{"formula": "Al2CuAg3", "case": "(110) film, film thickness ~9 Å, plane indexed on the ordered lattice, Ir replacing the outermost Ag atoms", "xc": "HISS", "calculated band gap [eV]": 0.0}
{"formula": "monoclinic ordered Cd0.5Hg0.5S0.25Se0.75", "sg": "Pm, monoclinic", "case": "neutral point defect v_Se (site 3 of 3), supercell of 32 atoms", "xc": "r2SCAN0", "calculated maximum gap around the Fermi energy [eV]": 1.960, "calculated HOMO-LUMO gap [eV]": 1.960}
{"formula": "InAl4As2Sb3", "sg": "Cm", "case": "(010) surface, 6.4 Å film", "xc": "DFT-LDA", "remark": "doubtful: it includes the strain energy of another functional's geometry", "surface energy per unit area [J/m²]": 0.7}
{"formula": "trigonal Ag3NaK2C6N6", "sg": "P-31m, trigonal", "xc": "vdW-DF-cx", "calculated maximum gap around the Fermi energy [eV]": 2.921, "calculated HOMO-LUMO gap [eV]": 2.921}